## OH-terminated α-cristobalite SiO2(101) bearing 4.9 single Si–OH groups per square nanometer, C atom (in C6H17HfN2; bonded to 3 H and N; 3.2 Å above the adsorbate-free surface's top heavy atom) of the adsorbed product of the step O-Hf(NEtMe)3* + H2 → O-HfH(NEtMe)2* + HNEtMe (earlier: Hf(NEtMe)4 binds at O-H and loses NEtMe as HNEtMe), surface concentration Γ = 0.61 nm⁻²
HSE06 ΔSCF on r²SCAN+rVV10 geometries results
remark: its lab check passed, but had no case like this; the product may have lower forms
binding energy E_b of the carbon 1s level with respect to the vacuum level of the surface without adsorbates (calibrated to one measured line): 291.20 eV